First-principles data

| Crystal | Symmetry | Functional | Mixing enthalpy with respect to Cm Hg3Zn2SeTe4 and Cm Hg3Cd2SeTe4 [meV atom⁻¹] |
|---|---|---|---|
| Hg3ZnCdSeTe4 | Cm | DFT (r2SCAN) | -2.776 |